hexagonal Cu₅W in P6₃22 was studied in PBE, where its density of states within about 0.4 eV of the Fermi level equals 0.635 states/eV per atom.